Computed values

[MS2] monoclinic Li2MnO2F (Cc), (010) face, 13.1 Å thick film: VBM depth below vacuum = 4.0 eV
[LDA] Al2PSb (P3m1), (11-20) surface, 14.3 Å film: VBM depth below vacuum = 4.9 eV
[PBE] zircon-type ZrSiO4, (110) face, 7.1 Å thick film: VBM depth below vacuum = 7.8 eV
[HSE06@PBE] hexagonal Na3Sb (P6_3/mmc), (0001) face, 4.8 Å thick film: VBM depth below vacuum = 3.1 eV; vs lab value: Na3Sb (P63/mmc): ionisation energy 3.1 eV (film, photoelectric threshold energy, photoemission threshold)
[PBEsol] wolframite-type ScTaO4, (001) face, 10.3 Å thick film: VBM depth below vacuum = 6.7 eV
[LDA] trigonal ScAlN2 (P3m1), (11-20) face, 6.7 Å thick film: VBM depth below vacuum = 4.5 eV
[PBE] In2AlPAs2 (Cm), (010) surface, 8.4 Å film: VBM depth below vacuum = 5.2 eV
[r2SCAN] CsNa2BO3, (100) film, about 9 Å thick: VBM depth below vacuum = 4.2 eV
[PBEsol] rutile GeO2 (P42/mnm), (001) surface, 8.7 Å film: VBM depth below vacuum = 7.1 eV
[PBEsol] SnGe2Se3 (P3m1), (11-20) surface, 4.0 Å film: VBM depth below vacuum = 4.8 eV
[HSE06@PBE] orthorhombic HfSiO4 (Pmn2_1), (100) face, 7.5 Å thick film: VBM depth below vacuum = 7.4 eV
[HSE06@PBE] SnSi3 (R3m), (11-20) surface, 4.1 Å film, hydrogen-capped: VBM depth below vacuum = 5.5 eV
[r2SCAN] monoclinic Sn2GeSe6 (C2/m), atomically thin sheet, 2-layer-thick film: VBM depth below vacuum = 6.1 eV
[PBEsol] trigonal SrZn2AsSb (P3m1), (11-20) face, 8.7 Å thick film: VBM depth below vacuum = 3.9 eV
[PBE] tetragonal PbZnO2 (P4mm), atomically thin sheet, 2-layer-thick film (remark: doubtful): VBM depth below vacuum = 4.1 eV
[PBE] CdHgSSe (P3m1), (11-20) surface, 6.5 Å film: VBM depth below vacuum = 5.8 eV